Calculated properties

| crystal | symmetry | system | functional | remark | E_f [eV atom⁻¹] | observed |
|---|---|---|---|---|---|---|
| Ti4AlGaO2 | P-6m2 | 1 + 1 superlattice | r2SCAN+D3(BJ) | - | -1.64 | - |
| monoclinic Cu₂AlGaO₄ | P2/c | superlattice, 2/2 stacking | SevenNet-l3i5 (machine-learned potential) | - | -1.70 | - |
| rhombohedral CsScO₂ | R3̄m | - | HSE06 | - | -2.64 | - |
| NiIr2Si2 | P-3m1 | - | RPA@r2SCAN | - | -0.47 | - |
| tetragonal LaYPt₄Ga₄ | P4/nmm | superlattice, 2/2 stacking | PBEsol | - | -0.97 | - |
| hexagonal AgCu₆In | P6̄m2 | - | PBEsol | - | 0.03 | - |
| tetragonal CoCu₂Ni₂ | I4mm | - | PBEsol | - | 0.06 | - |
| monoclinic NiSnBiSb | Pm | superlattice, 1/1 stacking | MACE-MPA-0 (machine-learned potential) | - | 0.15 | - |
| rhombohedral NaLiPbGeCl₆ | R3 | - | PET-OMat-S (machine-learned potential) | - | -1.48 | - |
| La2Pt2CuAuZn4 | P21/m | 2 + 2 superlattice | PET-OMAD-S (machine-learned potential) | doubtful: it relaxed to a cell whose proportions differ from the given one's by over 8% | -0.58 | - |
| WAs | Pnma | - | LDA | doubtful: it includes the strain energy of another functional's geometry | -0.02 | - |
| ZrTaV4 | F-43m | 1 + 1 superlattice | vdW-DF2 | - | 0.00 | - |
| orthorhombic Sn₂Ge₂SPoTe₂ | Fmm2 | superlattice, 1/1 stacking | PET-MAD-S 1.6 (machine-learned potential) | - | -0.12 | - |
| trigonal Cs₂MoI₃Br₃ | P3̄m1 | superlattice, 2/2 stacking | r2SCAN | - | -1.30 | - |
| tetragonal Mn₄FeCoGe₂ | P4̄m2 | superlattice, 2/2 stacking | PBEsol | doubtful | -0.19 | - |
| tetragonal CuAgCd₁₀ | P4/mmm | superlattice, 1/1 stacking | LDA | doubtful: it includes the strain energy of another functional's geometry | 0.05 | - |
| Nb2Mo4Co3Ru3 | Pmm2 | 2 + 2 superlattice | PBEsol | - | 0.13 | - |
| monoclinic TaNbCr₃Co | P2/c | superlattice, 2/2 stacking | SOGGA | doubtful: it includes the strain energy of another functional's geometry | -0.10 | - |
| AgAuZnGeTe4 | I-4 | 1 + 1 superlattice | PET-OMat-S (machine-learned potential) | - | -0.18 | - |
| cubic perovskite barium metaplumbate | - | - | r2SCAN+rVV10 | - | -1.98 | - |
| Y4GePTe2 | Cmmm | - | PBEsol | - | -1.33 | - |
| orthorhombic Ni₄Au | Immm | - | r2SCAN | doubtful: it includes the strain energy of another functional's geometry | 0.09 | - |
| AlB2-type WB2 | P6/mmm | - | HSE06 | - | -0.04 | - |
| monoclinic zinc molybdate | P2/c | - | r2SCAN | - | -2.02 | ZnMoO4 (P-1): formation enthalpy -1139.7 kJ/mol |